Simulation summary

compound  space group  case  method  remark  result
BaSb₂B₂O₇  R32  substitutional cobalt on the antimony site  r2SCAN with HSE06 band edges  -  (+1/0) defect level above the top of the valence band 0.24 eV
Dion–Jacobson CsBa₂Nb₃O₁₀  -  -  r2SCAN with spin–orbit coupling  -  intrinsic a-axis thermopower at 900 K -727 μV/K
CsCl-type MgPd  Pm-3m  -  r2SCAN  -  lowest volume plasmon energy E_p 12.39 eV
Fe(O₂)F₂  P-1  -  r2SCAN+U+rVV10  -  Fe 3d electron count per atom (filled states) 6.1; mean energy of the filled iron 3d states measured from the valence band edge -3.35 eV; O 2p electron count per atom (filled states) 3.7; mean energy of the filled oxygen 2p states measured from the valence band edge -5.72 eV; F 2p electron count per atom (filled states) 5.7; mean energy of the filled fluorine 2p states measured from the valence band edge -5.21 eV
BaSn₂S₅  Pccn  mobile electrons  r2SCAN with spin–orbit coupling  -  maximum PF/τ at 300 K 5.9 ×10¹⁰ W/(m K² s)
CrMnRu4  Amm2  -  r2SCAN with spin–orbit coupling  -  Cr orbital moment for magnetization along [0.19 1 0.07] 0.017 μB; Mn orbital moment for magnetization along [0.19 1 0.07] 0.038 μB; Cr orbital moment for magnetization along [1 0.84 −0.69] 0.006 μB; Mn orbital moment for magnetization along [1 0.84 −0.69] 0.029 μB
Ba4SrSn5O15  P4/mmm  holes  HSE06 with spin–orbit coupling  -  thermoelectric power at 600 K and a carrier density of 1e+18 cm⁻³ 779 μV/K; thermoelectric power at 600 K and a carrier density of 1e+19 cm⁻³ 581 μV/K; thermoelectric power at 600 K and a carrier density of 1e+20 cm⁻³ 384 μV/K; thermoelectric power at 600 K and a carrier density of 1e+21 cm⁻³ 200 μV/K
Y₂Co₂Ni₁₅  R-3m  -  r2SCAN with spin–orbit coupling  -  m_L(Y) with spins along the c direction -0.007 μB; Y orbital moment for magnetization along the a axis -0.007 μB
Ti₂AlC  R-3m  neutral titanium vacancy defect, titanium chemical potential at its upper limit  r2SCAN  ends as Al on Ti's site beside a vacancy of Al  ΔM_net 0.0 μB
VCo₂Al₃  P4/mmm  -  r2SCAN with spin–orbit coupling  -  magnetic anisotropy energy density 0.34 MJ/m³; E_MCA 0.053 meV per magnetic atom
Sr₈Ag₂Ge  Cm  -  r2SCAN  -  magnetic moment 0.00 μB per atom
Mg2Ge3O8  C2/m  Al on Ge's site, site 2a at 0 0 0, in the growth that favours it most  r2SCAN with HSE06 band edges  further charges may be stable  defect formation energy ΔH_D,q (q = +1, E_F = E_V) 2.56 eV
BaCa(CO3)2  P21/m  La on Ba's site, in the growth that favours it most  r2SCAN with HSE06 band edges  -  formation energy (E_F = E_g/2) 0.85 eV
CrPt12In3  P4/mmm  -  r2SCAN  -  EFG asymmetry parameter η at the Cr site 0.02
Tl3Ho3US8  R-3m  -  r2SCAN+rVV10  -  abs(m_s) on U (SOC, no 4f moments) 1.75 μB
Sr2MgUO6  P21/c  Mg vacancy, in the growth that favours it most  r2SCAN with HSE06 band edges  further charges may be stable  defect formation energy ΔH_D,q (q = +4, E_F = E_V) 3.13 eV
BaCO₃  R3m  300 K  r2SCAN  -  lattice thermal conductivity κ_L of an individual 100 nm crystallite along the a axis 2.8 W/(m K); lattice thermal conductivity κ_L of an individual 100 nm crystallite along the b axis 2.8 W/(m K); c-axis κ_ph within one 100 nm crystallite 1.9 W/(m K)
HfMnAu₄  C2/m  -  r2SCAN with spin–orbit coupling  -  magnetic anisotropy energy density 0.12 MJ/m³; E_MCA 0.078 meV per magnetic atom; anisotropy field 0.60 T; magnetic hardness parameter 0.79; theoretical limit of the magnetic energy product (BH)_max 47 kJ/m³
C15 PuRh₂  -  -  r2SCAN  -  real dielectric function ε_1(633 nm) -9.1; imaginary part of the dielectric function at 633 nm 29
scheelite ScVO₄  -  native vanadium interstitial, Δμ at the growth limit of lowest defect ΔH_f  r2SCAN with HSE06 band edges  further charges may be stable  formation energy (E_F = E_g/2) 0.41 eV
trigonal BaSi2  P-3m1  electrons  HSE06 with spin–orbit coupling  -  thermoelectric power at 300 K and a carrier density of 1e+18 cm⁻³ -1 μV/K; thermoelectric power at 300 K and a carrier density of 1e+19 cm⁻³ -1 μV/K; thermoelectric power at 300 K and a carrier density of 1e+20 cm⁻³ -2 μV/K; thermoelectric power at 300 K and a carrier density of 1e+21 cm⁻³ -5 μV/K
Sc₃HfPt₄  Pmmm  -  r2SCAN  -  V_zz(Hf) 5.53 ×10²¹ V/m²; EFG asymmetry parameter η at the Hf site 0.35; magnitude of the Hf quadrupole coupling constant 451 MHz; highest Hf NQR frequency 95.4 MHz
Sr₁₄Sn₃As₁₂  R3  -  r2SCAN+rVV10 and r2SCAN  -  polaronic electron mass 1.7 m₀
Y₂RhSi₂  C2/m  -  r2SCAN  -  spin wave stiffness parameter D_sw 739 meV Å²; exchange stiffness constant 1.8 pJ/m
orthorhombic LaOS(201)/cubic PbSe(100) heterojunction  -  -  r2SCAN+rVV10 with HSE06 band edges  this method missed its lab check  conduction band offset (film relative to the substrate) 1.82 eV
Ti₂FeAs  P2₁/m  -  r2SCAN with spin–orbit coupling  -  magnetic anisotropy energy density 0.23 MJ/m³; E_MCA 0.086 meV per magnetic atom
TaFe₂Pd  P4/mmm  -  r2SCAN with spin–orbit coupling  -  m_L(Fe) with spins along the c direction 0.056 μB; Pd orbital moment for magnetization along the a axis 0.002 μB
BiSeI  Pnma  -  HSE06 with spin–orbit coupling  -  S (undoped, 600 K) -404 μV/K
BaY(BO3)2  R-3  -  r2SCAN  -  mean-field ordering temperature 141 K; T_CW 141 K; magnon band width 636 meV; spin wave stiffness parameter D_sw 406 meV Å²; exchange stiffness constant 1.1 pJ/m
MnPt₂Au  P4/mmm  -  r2SCAN with spin–orbit coupling  -  anisotropy field 13 T
TiIrPdZn  I-4m2  193Ir Mössbauer spectrum  r2SCAN  -  quadrupolar splitting for Ir 0.96 mm/s; V_zz(Ir) 6.26 ×10²¹ V/m²; EFG asymmetry parameter η at the Ir site 0.00
GeTa₂O₆  Cc  tantalum-on-germanium antisite, Δμ at the growth limit of lowest defect ΔH_f  r2SCAN with HSE06 band edges  -  defect formation energy ΔH_D,q (q = +2, E_F = E_V) -0.23 eV